First-principles data

Calculations on an O atom (bonded to 3 In and 1 Zn; 3.96 Å from the defect) at interstitial H (charge -1; as a hydroxyl; nearest metals In at 2.6 Å, In at 2.7 Å, In at 2.7 Å, In at 3.0 Å and In at 3.1 Å) in In-Ga-Zn oxide (amorphous, 4:1:1 metal atomic ratio) with r2SCAN (remark: such values missed their lab check; a learned potential made the glass; it may ionize in a larger cell; metals trap two of the electrons, and in HSE06 such forms are almost never as stable as charge +1) yield a nuclear quadrupole coupling constant C_Q of ¹⁷O of -1.39 MHz and a ηQ of 0.45. Calculations on the product-side complex in the gas-phase protolytic ligand exchange InCl3 + HBr → InBrCl2 + HCl (singlet state) with ωB97M-V//ωB97X-D3(BJ) (remark: not checked against measurements) yield an enthalpy relative to the separated reactants at 298 K of -48.8 kJ/mol. Calculations on cleavage through a sheet of V on Ir sites in the (111) plane of Ir (Fm-3m) (3.91 V per nm² or 1 per 4 primitive cells of the plane, neutral cell, cut between atomic planes 2.22 Å apart) with r2SCAN+rVV10 on r2SCAN geometries (remark: not checked against measurements) yield a change in unrelaxed cleavage energy per V atom with respect to the pristine crystal of 0.62 eV, a σ_max of the rigid traction–separation curve (estimated at the r²SCAN peak position) of 46.5 GPa and a peak traction change Δσ_max/σ_max,0 relative to the pure crystal (estimated at the r²SCAN peak opening) of 3.2 %. With r2SCAN on HSE06 geometries, we obtain for a substitutional platinum atom (Pt_C) in diamond (carbon) (charge +1, spin 1/2, about C3v symmetry, nucleus: C with 4 C at 1.52 to 1.55 Å, 5.45 Å from the atom with the most spin, mean of 3 alike) a local spin population from Voronoi analysis of 0.011 electrons. With r2SCAN+rVV10, we obtain for the band of the Ge-N stretch of N bonded to two C and Ge (mixed with the symmetric N-C stretch of CH3 bonded to N; one mode per cell) at the reacting site after the step Ge-H* + SiMe3(NMe2) → Ge-NMe2* + SiHMe3 on Ge(100)-(2×1), with one H on each dimer atom (1.3 nm² cell) (remark: not checked against measurements; the product may have lower forms) an infrared intensity I⊥ (per cell, field perpendicular to the surface plane) of 6.9 km/mol. Calculations on rhombohedral (R3m) InGaZnO4 in which 4% of the Ga is replaced by Nb ([Nb] = 4.9×10²⁰ cm⁻³) (Ga and Zn on separate crystal planes, periodically arranged neutral dopants, cell fixed to the undoped r2SCAN one, site point group m, spin-orbit interaction omitted) with r2SCAN (remark: the same calculation in HSE06 missed its lab check) yield a theoretical energy gap change due to doping, between the band edges of host character of 0.005 eV. With rev-vdW-DF2, we obtain for H substituting for one Si atom at a depth of 5.6 Å in Si-terminated ZrSi2(021) (axes c < a < b, H sits at the side of the vacancy, whose formation is included) a height of H relative to the top atomic plane of the clean surface of -5.58 Å, a shift of H from its lattice site of 1.20 Å, a H–Zr nearest-neighbour distance of 2.10 Å, a H–Si nearest-neighbour distance of 2.47 Å, a Bader charge on H of -0.51 e and a maximum host-atom displacement of 0.27 Å. With DD-PBE0 on HSE06 geometries, we obtain for La on Zr's site next to interstitial H in monoclinic ZrO2 (P21/c) (charge +1, spin 1/2, about C1 symmetry, nucleus: O with 2 Zr at 2.06 to 2.13 Å, 1 O at 2.10 Å and 1 La at 2.35 Å, with the most spin) (remark: a lower, rearranged state exists) a ¹⁷O isotropic hyperfine coupling constant of -54.1 MHz, an anisotropic ¹⁷O hyperfine coupling constant b (A∥ = a + 2b) of -79.7 MHz, a quadrupolar coupling constant χ of oxygen-17 of -8.01 MHz and a local spin population from Voronoi analysis of 0.484 electrons. Calculations on a Ga atom (bonded to 4 O; 2.67 Å from the defect) at an O vacancy holding two H (charge 0; as two H on metals; the missing O was bonded to 2 Ga and 1 Zn; nearest metals Ga at 1.7 Å, Ga at 1.9 Å, Zn at 2.0 Å, Ga at 3.0 Å and Ga at 3.2 Å) in amorphous gallium-zinc oxide (5:1 Ga:Zn) with r2SCAN (remark: not checked against measurements; a learned potential made the glass; with the core hole its sign may differ) yield an initial-state Ga 1s core-level binding energy shift relative to the Ga average in the defect-free film of 0.02 eV and an initial-state gallium 1s core-electron binding energy minus that of the same atom without the defect of -0.23 eV. Calculations on the gas-phase dissociation GaCpMe2⁻ → GaCpMe⁻ (rearranged) + CH3 with ωB97M-V//ωB97X-D3(BJ) (remark: not checked against measurements) yield a dissociation energy D_0 of 1.55 eV. With PBEsol at r2SCAN's lattice, we obtain for the nitrogen-nitrogen pair (N_O–N_O) in bixbyite scandium oxide (charge +1, C2 symmetry, local vibrational mode: the only one, mainly a stretch of N-N) (remark: its lab check passed, but had no case like this) a harmonic vibrational frequency of 1133 cm⁻¹. Calculations on the reaction PCl3(g) → PCl2* + Cl* (dissociative adsorption; PCl2 goes to the Si adatom and Cl to the Si rest atom) at an adatom and the nearest rest atom (bare Si and bare Si) on clean Si(111)-(2×2) adatom reconstruction (surface supercell of 1.54 nm²) with HSE06-D3(BJ)//r2SCAN+rVV10 (remark: not checked against measurements) yield an adsorption energy prior to reaction, negative for binding of -0.76 eV and an energy of the product relative to the separated reactants of -3.01 eV.